First-principles data

## Co$_4$AlP$_3$ (Pmc2$_1$)
r2SCAN results
theoretical density: 6.44 g/cm^3
energy above the convex hull of competing phases: 4 meV/atom
cohesive energy per atom: 4.61 eV/atom
density of states at the Fermi level: 0.22 per eV per atom

## CsLiPb$_2$ (I$\bar{4}$2d)
r2SCAN results
theoretical density: 5.80 g/cm^3
energy above the convex hull of competing phases: 27 meV/atom
cohesive energy per atom: 2.33 eV/atom

## RuPI (P2$_1$3)
r2SCAN results
theoretical density: 7.53 g/cm^3
energy above the convex hull of competing phases: 334 meV/atom
cohesive energy per atom: 3.75 eV/atom

## Be$_4$AlBN$_2$ (R$\bar{3}$m)
PBE results
theoretical density: 2.79 g/cm^3
cohesive energy per atom: 4.81 eV/atom
density of states at the Fermi level: 0.05 per eV per atom

## K$_2$Cu$_3$InS$_4$ (C222)
PBE results
theoretical density: 3.96 g/cm^3
energy above the convex hull of competing phases: 93 meV/atom
cohesive energy per atom: 3.29 eV/atom

## Mn$_2$TeI$_2$ (Cc)
r2SCAN results
theoretical density: 5.26 g/cm^3
energy above the convex hull of competing phases: 95 meV/atom
cohesive energy per atom: 2.88 eV/atom

## Ba$_2$(NO$_3$)(OH)$_3$ (P$\bar{6}$2m)
PBE results
theoretical density: 3.91 g/cm^3
energy above the convex hull of competing phases: -5 meV/atom
cohesive energy per atom: 4.44 eV/atom

## Heusler Ni$_2$ZnGe
PBE results
theoretical density: 8.62 g/cm^3
energy above the convex hull of competing phases: 53 meV/atom
cohesive energy per atom: 3.81 eV/atom
density of states at the Fermi level: 0.52 per eV per atom

## CdRhF7 (Cmcm)
r2SCAN results
theoretical density: 4.29 g/cm^3
energy above the convex hull of competing phases: 27 meV/atom
cohesive energy per atom: 3.24 eV/atom

## danburite (CaSi$_2$B$_2$O$_8$)
r2SCAN results
theoretical density: 2.99 g/cm^3
energy above the convex hull of competing phases: -13 meV/atom
cohesive energy per atom: 6.57 eV/atom
observed: density 3 g/cm³ (danburite, 298 K)

## Rb$_2$PdUO$_5$ (P4/mmm)
r2SCAN+rVV10 results
theoretical density: 6.86 g/cm^3
energy above the convex hull of competing phases: 48 meV/atom
cohesive energy per atom: 5.25 eV/atom

## Cs$_2$CuF$_4$ (Cmce)
r2SCAN results
theoretical density: 4.92 g/cm^3
energy above the convex hull of competing phases: -39 meV/atom
cohesive energy per atom: 3.80 eV/atom

## UHf$_4$N$_5$ (I4/m)
r2SCAN results
theoretical density: 13.94 g/cm^3
energy above the convex hull of competing phases: 80 meV/atom
cohesive energy per atom: 7.27 eV/atom
density of states at the Fermi level: 0.37 per eV per atom

## YMn6Sn5Ge (P-6m2)
r2SCAN results
theoretical density: 7.42 g/cm^3
energy above the convex hull of competing phases: 12 meV/atom
cohesive energy per atom: 3.57 eV/atom
density of states at the Fermi level: 0.59 per eV per atom

## ScAlO$_3$ (scandium aluminate) (C2/c)
PBE results
theoretical density: 3.47 g/cm^3
energy above the convex hull of competing phases: 20 meV/atom
cohesive energy per atom: 6.63 eV/atom
observed: ScAlO3 (perovskite, Pnma): density 4.28 g/cm³

## CuGeO$_3$ (copper germanate) (Pnma)
r2SCAN results
theoretical density: 5.74 g/cm^3
energy above the convex hull of competing phases: 133 meV/atom
cohesive energy per atom: 4.52 eV/atom
observed: CuGeO3 (Pmma): density 5.11 g/cm³